{"formula": "amorphous In-Zn oxide (In:Zn = 1:2)", "case": "O atom (bonded to 4 Zn; 2.93 Å from the defect) at an O vacancy holding two H (charge +2; as one H on metal and a hydroxyl; the missing O was bonded to 2 In and 2 Zn; nearest metals Zn at 1.9 Å, In at 2.4 Å, Zn at 2.7 Å, In at 2.7 Å and Zn at 3.1 Å)", "xc": "r2SCAN", "remark": "such values missed their lab check; a learned potential made the glass", "NQCC C_Q for ¹⁷O [MHz]": -3.64, "η (EFG)": 0.74}
{"formula": "amorphous InZnO_x (In/Zn = 1/5)", "case": "O atom (bonded to 1 In and 3 Zn; 2.75 Å from the defect) (the lower in coupling of 2 such) at an O vacancy holding two H (charge 0; as two H on metals; the missing O was bonded to 4 Zn; nearest metals Zn at 1.9 Å, Zn at 1.9 Å, Zn at 2.3 Å, Zn at 2.4 Å and Zn at 3.1 Å)", "xc": "LAK on r²SCAN geometries", "remark": "such values missed their lab check; a learned potential made the glass", "NQCC C_Q for ¹⁷O [MHz]": -2.28}
{"formula": "In-Ga-Zn oxide (amorphous, 2:3:1 metal atomic ratio)", "case": "O atom (bonded to 1 In, 1 Ga and 1 Zn; to 2 In, 1 Ga and 1 Zn without the defect; 2.61 Å from the defect) at interstitial H (charge -1; as a hydroxyl; nearest metals Zn at 2.4 Å, In at 2.5 Å, In at 2.5 Å, Ga at 2.7 Å and Ga at 2.7 Å)", "xc": "r2SCAN", "remark": "such values missed their lab check; a learned potential made the glass; metals trap two of the electrons, and in HSE06 such forms are almost never as stable as charge +1", "NQCC C_Q for ¹⁷O [MHz]": 4.57, "η (EFG)": 0.75}
{"formula": "In-Ga-Zn oxide (amorphous, 2:1:2 metal atomic ratio)", "case": "O atom (bonded to 3 In and 1 Zn; 3.45 Å from the defect) at an O vacancy (charge 0; the missing O was bonded to 2 In and 2 Ga; nearest metals In at 1.9 Å, Ga at 2.1 Å, Ga at 2.2 Å, In at 2.4 Å and Zn at 2.9 Å)", "xc": "r2SCAN", "remark": "such values missed their lab check; a learned potential made the glass; it may ionize in a larger cell", "NQCC C_Q for ¹⁷O [MHz]": 4.38, "η (EFG)": 0.07}
{"formula": "In-Ga-Zn oxide (amorphous, 5:1:6 metal atomic ratio)", "case": "O atom (bonded to 1 In and 3 Zn; 3.37 Å from the defect) at an O vacancy holding one H (charge -1; as H on metal; the missing O was bonded to 3 In and 1 Zn; nearest metals Zn at 1.7 Å, In at 1.9 Å, In at 2.7 Å, Zn at 3.1 Å and In at 3.2 Å)", "xc": "r2SCAN", "remark": "such values missed their lab check; a learned potential made the glass; metals trap two of the electrons, and in HSE06 such forms are almost never as stable as charge +1", "NQCC C_Q for ¹⁷O [MHz]": -1.87, "η (EFG)": 0.82}
{"formula": "amorphous In-Ga-Zn oxide (In:Ga:Zn = 1:3:6)", "case": "O atom (bonded to 1 In and 3 Zn; 2.98 Å from the defect) at an O vacancy with one H 2.3 Å away (charge -1; as H on metal; the missing O was bonded to 1 Ga and 3 Zn; the metals nearest to the vacant site are Ga at 1.5 Å, Zn at 1.7 Å, Zn at 1.7 Å, Zn at 2.6 Å and In at 3.4 Å)", "xc": "r2SCAN", "remark": "such values missed their lab check; a learned potential made the glass; metals trap two of the electrons, and in HSE06 such forms are almost never as stable as charge +1", "NQCC C_Q for ¹⁷O [MHz]": 1.26, "η (EFG)": 0.65}
{"formula": "In2O3 in the amorphous phase", "case": "O atom (bonded to 4 In at 2.09 to 2.37 Å), pristine structure from quench run 7", "xc": "HSE06 on r²SCAN geometries", "remark": "such values missed their lab check; a learned potential made the glass", "NQCC C_Q for ¹⁷O [MHz]": -1.44}
{"formula": "In-Ga-Zn oxide (amorphous, 10:1:1 metal atomic ratio)", "case": "O atom (bonded to 2 In and 2 Zn; 3.25 Å from the defect) at an O vacancy (charge +2; the missing O was bonded to 2 In and 2 Zn; nearest metals Zn at 2.2 Å, In at 2.3 Å, In at 2.5 Å, Zn at 2.5 Å and In at 3.4 Å)", "xc": "r2SCAN", "remark": "such values missed their lab check; a learned potential made the glass", "NQCC C_Q for ¹⁷O [MHz]": -1.44, "η (EFG)": 0.87}